DFT results

- MoCo2B4 in Immm: r²SCAN (remark: not checked against measurements) PDOS_Mo-d(EF)/ΣPDOS(EF) 23 %, PDOS_Co-p(EF)/ΣPDOS(EF) 1 %, PDOS_Co-d(EF)/ΣPDOS(EF) 59 %, B s-orbital share of the PDOS at EF 1 %, PDOS_B-p(EF)/ΣPDOS(EF) 15 %
- elementary step RhCl(PF₃)₂* + Si* ⟶ Rh(PF₃)₂* + SiCl* on Si-precovered Rh(211) at 4.5 Si per nm², 1.78 nm² cell: optB88-vdW//rev-vdW-DF2 (remark: the same calculation in rev-vdW-DF2 missed its lab check on clean surfaces' barriers; a bond is so stretched that an adsorbate may be little more than its pieces; it may split as it lands) activation energy relative to the separately adsorbed reactants 0.61 eV
- adsorbate-free Pd(111), surface Pd atom (bonded to 9 Pd, and to Cl of the adsorbate; level with the adsorbate-free surface's top heavy atom; one of 3 alike) beside reacted ClF3 (split into Cl (on Pd) and 3 × F (on Pd)), coverage 0.95 per nm²: RPBE ΔSCF on r2SCAN+rVV10 geometries (remark: its lab check passed, but had no case like this; other products may be lower) Pd 3d5/2 binding energy (referenced to the Fermi level, calibrated to one measured line) 334.99 eV, ΔEB(Pd 3d5/2) relative to the substrate line -0.10 eV
- the reaction HfHCp(NH)Cl* → HfCp(NH)Cl* + H* on Hf/N-terminated HfN(100): rev-vdW-DF2 (remark: this method missed its lab check) reaction barrier measured from the adsorbed reactant 0.71 eV
- adsorbate-free β-Ga₂O₃(010), C atom (bonded to H and 2 C; one of 3 alike) of intact adsorbed pyridine, coverage 0.73 per nm²: r2SCAN ΔSCF on r2SCAN+rVV10 geometries (remark: not checked against measurements; the surface is metastable, as it has a lower form) core-level C 1s binding-energy shift relative to C bonded to H and 2 C in gaseous pyridine, a mean over 3 such atoms 0.72 eV, initial-state part of the C 1s shift (relative to C bonded to H and 2 C in gaseous pyridine, a mean over 3 such atoms) 1.95 eV, final-state (screening) part of the C 1s shift (relative to C bonded to H and 2 C in gaseous pyridine, a mean over 3 such atoms) -1.23 eV
- otherwise H-terminated Si(111), band of the Ge-Cl stretch of Cl bonded to Ge (one mode per cell) at the reacting site before the step Cl* + H* → HCl(g) (at two neighbouring top atoms (Ge-Cl and Ge-H)), 1.2 nm² cell: rev-vdW-DF2 d_avg of the bonds involved in the stretching mode 2.220 angstrom
- the aqueous conversion of [Ba(NH3)(H2O)8]²⁺ (capped square antiprismatic, singlet) to [Ba(NH3)(H2O)7]²⁺ (dodecahedral, singlet), balanced by liquid water: ωB97M-V/SMD//B3LYP-D4 with no outer waters (remark: not checked against measurements) ΔG° at 25 °C -5.4 kJ/mol
- magnesia (MgO) in Fm3̄m, pair made of a magnesium monovacancy and gallium incorporated on the magnesium sublattice, charge +2, spin 3/2, about C2v symmetry, nucleus: O with 6 Mg at 2.09 to 2.14 Å, 5.12 Å from the atom with the most spin, mean of 2 alike: r2SCAN on HSE06 geometries ¹⁷O CQ -0.95 MHz, integrated spin magnetization in the atom's Voronoi volume 0.043 electrons
- adsorbate-free Ru(0001), band of the antisymmetric deformation of CH3 bonded to three Ru (2 modes per cell) at the reacting site after the step OMe* → O* + CH3* (earlier: OMe is adsorbed alone), 1.0 nm² cell: rev-vdW-DF2 (remark: not checked against measurements; the product may have lower forms) IR intensity per cell with the field normal to the surface 0.0 km/mol
- otherwise bare GaP(110) surface, reaction SiH3* → SiH2* + H* (decomposition of an adsorbed fragment; the group's H moves to a surface Ga atom that is two bonds from its site, and its Si atom bonds to a surface P atom that is three or more bonds from its site) at two bonded surface atoms (Ga-SiH3 and P-H), 1.25 nm² cell: HSE06-D3(BJ)//r2SCAN+rVV10 (remark: not checked against measurements) ΔE -0.07 eV, reaction energy (to the product, at the best site found) -0.21 eV
- gallium(III) antimonide (GaSb) in F4̄3m, Be_i at the Ga-terminated core of the 90° Shockley partial, Burgers vector 1/6⟨112⟩, line along ⟨110⟩, glide plane (111), core structure: glide set, with the double-period reconstruction, one defect per 17.3 Å of line: r²SCAN distance between Be and its closest neighboring atom at the core, charge 0 2.44 angstrom, Löwdin charge on Be at the dislocation core in charge state 0 1.30 e, distance of the lowest-energy site from the dislocation core centre, charge state 0 7.0 angstrom, excess Voronoi volume of its most stable site in the clean dislocation core, for charge state 0 -0.8 %
- tetragonal lead titanium oxide, silver incorporated on the lead sublattice: r2SCAN with HSE06 band edges + a polaron self-interaction correction (remark: less sure for a partly filled d or f shell; a charge may not be stable; the host's gap is unsure; this method missed its lab check) (0/−1) charge transition level above the VBM 0.54 eV, (0/−1) charge transition level below the CBM 2.52 eV